Compound, Space group, Theory, Total energy with respect to the Cmc21 configuration with 56% unlike-atom pairs [meV/atom]
MgZn2O3, Cm, MACE-MPA-0+D3(BJ) (machine-learned potential), 1.922